Within r2SCAN+rVV10, the reaction Si-Si + HCl → Si-Cl + H-Si of one molecule with one Si-Si bond in glassy SiO_x at x = 1.5 (Si44O66 structural model) (one site selected for a low-lying transition state, d(Si–Si) = 2.38 Å, attacked Si with 3 O and 1 Si neighbors, leaving Si with 2 O and 2 Si, ∠ at the latter = 108°, 108° and 115° from this bond) (remark: the glass is a bond-switching model) is found to have a computed supercell bandgap at the Γ point prior to insertion of the molecule of 3.04 eV, a computed E_g (supercell, Γ, pre-reaction complex) of 3.03 eV and a computed Γ-point band gap of the product supercell of 3.00 eV.
Dissolved Mn in TaN (P-62m) (rich limits set by the pure elements or spontaneous vacancies, ignoring other compounds) was studied in r²SCAN (remark: this method missed its lab check; may not be converged with the cell's size; this route is in doubt), where its Q (V_Ta mechanism, equilibrium, Ta-rich, from the most stable site) equals 7.13 eV and its Q (V_Ta mechanism, equilibrium, N-rich, from the most stable site) equals 4.43 eV.
a free-standing wurtzite (P6_3mc) GaN(0001) slab with 6 cation layers (2×2 slab, F⁻ on the positive side and H⁺ on the negative side, each at a coverage of 1 per 35 Å²) was studied in LDA on r2SCAN+rVV10 geometries (remark: not checked against measurements; the relaxation didn't fully converge; unsure, as the film's gap is nearly or fully closed in r2SCAN+rVV10; without spin, though a triplet is lower in r2SCAN+rVV10; it may have no barrier to the lower form; sensitive to the arrangement of H; only metastable), where its vacuum level (VL) offset of the +P face with respect to the −P face equals -0.52 eV.
hafnium diboride (HfB2) (P6/mmm) (AlB2 structure, sheared on the (10-10) plane in the [-12-10] direction, all other stresses zero) was studied in r²SCAN (remark: this method missed its lab check), where its ideal shear strength (first maximum of the true stress) equals 41.6 GPa and its τ_ideal/G equals 0.149.
a Si dangling bond (backed by three O) near the interface of SiO2 on the polar faces of 4H-SiC (4.6 Å into the amorphous SiO2 from interface 1, the Si face, (0001), of 4H-SiC against SiO2, total charge +1, reaction: Si-H → bare Si + H on a nearby anion) was studied in HISS + transition-state theory with a kT/h prefactor (remark: one path at one site in one model; the products have a lower arrangement; the same calculation in HSE06 missed its lab check), where its zero-point-corrected log10 of the reverse reaction rate in s⁻¹ at 125 °C equals 5.2 and its zero-point-corrected log10 of the reverse reaction rate in s⁻¹ at 400 °C equals 8.6.
Within r2SCAN+rVV10//rev-vdW-DF2, the reaction N2H4* → 2 NH2* on Mo(321) precovered with 1.2 PhEt per nm² (1.67 nm² cell, PhEt: ethylbenzene) (remark: the same calculation in rev-vdW-DF2 missed its lab check on clean surfaces' barriers; the clean surface's cell may differ in width) is found to have a difference in gas-referenced transition-state energy between the covered and clean surfaces (covered − clean) of 0.20 eV.
An iridium-for-tellurium substitution in α-tellurium dioxide (P4_12_12) was studied in r²SCAN, where its Bader charge of the Ir atom in charge state +2 equals 2.12 e, its Bader charge of the Ir atom in charge state +1 equals 1.93 e, its Bader charge of the Ir atom in charge state 0 equals 1.72 e, its Bader charge of the Ir atom in charge state -3 equals 0.69 e and its Bader charge of the Ir atom in charge state -5 equals 0.64 e.
Within ωB97X-D3(BJ), the transition state of the gas-phase protolysis Ti(CH3)Cl3 + CH3OH → Ti(CH3O)(CH3)Cl2 + HCl (singlet path) is found to have a length of the forming H–Cl bond of 1.45 angstrom and a forming-bond H-Cl Mayer BO of 0.65.
the gas-phase ligand exchange Ni(Me-amd)2 + SiH2Cl2 → Ni(Me-amd)Cl + SiH2ClN(C(CH3)(NCH3))(CH3) (Me-amd: N,N'-dimethylacetamidinate) was studied in ωB97X-D3(BJ) (remark: spin-contaminated), where its activation entropy on the singlet pathway, T = 298 K, p = 1 bar, separated-reactant reference equals -188.5 J/(mol K) and its zero-point energy correction to the transition-state enthalpy relative to separated reactants, singlet pathway equals 6.3 kJ mol⁻¹.
Within rev-vdW-DF2, the reaction HI* + O* → OH* + I* on Si-terminated ZrSi2(021) (axes c < a < b) (remark: not checked against measurements) is found to have a Δ_rE for separately adsorbed species of -1.35 eV.
Within r2SCAN molecular dynamics, one impact of a neutral 50 eV Ar atom on rearranged amorphous Al2O3 with F (incident along the surface normal, impact point 0.1 Å from the centre of the widest gap among the topmost atoms, path 0.39 Å from Al at 1.4 Å below the top and 1.55 Å from O at 0.9 Å below the top, substrate at 0 K, depths relative to the highest host atom, positive downward) (remark: one trajectory, not a mean; a learned potential made the glass) is found to have a distance between the projectile and the closest atom at time 0.8 fs of 3.70 angstrom, a distance between the projectile and the closest atom at time 5 fs of 3.13 angstrom, a distance between the projectile and the closest atom at time 9.2 fs of 2.57 angstrom, a distance between the projectile and the closest atom at time 13.4 fs of 1.94 angstrom, a distance between the projectile and the closest atom at time 18.6 fs of 1.37 angstrom and a distance between the projectile and the closest atom at time 19.6 fs of 1.35 angstrom.
a lone Al adatom at a square-microfaceted A step on Pd(111) was studied in transition-state theory on r2SCAN+rVV10 with PBEsol's prefactor (remark: this method missed its lab check on barriers; the adatom is metastable, as it's lower once it enters or rearranges the surface; the slab's magnetism may be an artefact; only a scale, as the barrier is under 3 kT), where its intralayer hop rate per path on the terrace, 400 °C equals 2.4e+11 s⁻¹.
Within rev-vdW-DF2, PF3-precovered Rh(111) (3.0 PF3 per nm²) with adsorbed N2H4 (surface cell area 1.01 nm²) (remark: this method missed its lab check on clean surfaces) is found to have an adsorption energy, with more negative values meaning stronger binding of -1.82 eV and an adsorption energy penalty vs. the clean surface (positive = weaker binding) of -0.25 eV.
perovskite BaTiO3 doped with Bi and K on the Ba site (1 and 1 per 8 formula units, respectively) (most stable ordering found, relaxed to zero stress, space group P4mm, pc axes ordered a ≤ b ≤ c, single domain at 0 K, clamped lattice) was studied in DFT-LDA (remark: the same calculation in r2SCAN+rVV10 missed its lab check; a very soft mode makes the permittivity uncertain along one axis; functionals give different space groups; the cell is polar, so this may be a frozen ferroelectric's response), where its mean static dielectric constant ε_0 equals 287, its static k-value in the a direction equals 416, its b-axis static dielectric constant equals 416 and its static ε_r along c equals 27.0.
Within rev-vdW-DF2, the reaction TiF4* → TiF3* + F* on Si-terminated C54-TiSi2(111) precovered with 10.3 Cl per nm² (1.36 nm² cell) (remark: this method missed its lab check on clean surfaces' barriers; the surface itself rearranges; counts from the reactant's rearranged layer; the top may be too high, as its layer is in a higher form than the reactant's; may include a further rebuilding of the surface; a lower path, on which other bonds change too, may exist; only an estimate, as no saddle converged) is found to have an E_TS − E(gas-phase reactant) of 2.16 eV and a difference in gas-referenced transition-state energy between the covered and clean surfaces (covered − clean) of 2.21 eV.
An O atom (bonded to 2 In and 2 Zn; 3.37 Å from the defect) at interstitial H (charge +1; as a hydroxyl; nearest metals Zn at 2.4 Å, Zn at 2.5 Å, Zn at 2.6 Å, Zn at 2.7 Å and In at 2.7 Å) in amorphous indium zinc oxide with an atomic In:Zn ratio of 1:2 was studied in r²SCAN (remark: not checked against measurements; a learned potential made the glass; without the cell's charged background, about 0.2 eV higher per unit of positive charge; with the core hole its sign may differ), where its initial-state O 1s core-level shift (CLS) from the mean O binding energy in the defect-free film equals -0.54 eV and its O 1s BE shift (initial state only, same atom, defective minus pristine) equals 0.09 eV.